Computed values

monoclinic Hf(SeO₃)₂ (space group #14), electron transport / HSE06+SOC / thermoelectric power (TEP) at 900 K with doping of 1e+18 per cubic centimetre: -723 μV K⁻¹ / thermoelectric power (TEP) at 900 K with doping of 1e+19 per cubic centimetre: -525 μV K⁻¹ / thermoelectric power (TEP) at 900 K with doping of 1e+20 per cubic centimetre: -330 μV K⁻¹ / thermoelectric power (TEP) at 900 K with doping of 1e+21 per cubic centimetre: -153 μV K⁻¹
monoclinic C₈H₁₆Au₂N₈Zn (space group #12), electron transport / HSE06+SOC / thermoelectric power (TEP) at 900 K with doping of 1e+18 per cubic centimetre: -655 μV K⁻¹ / thermoelectric power (TEP) at 900 K with doping of 1e+19 per cubic centimetre: -456 μV K⁻¹ / thermoelectric power (TEP) at 900 K with doping of 1e+20 per cubic centimetre: -257 μV K⁻¹ / thermoelectric power (TEP) at 900 K with doping of 1e+21 per cubic centimetre: -49 μV K⁻¹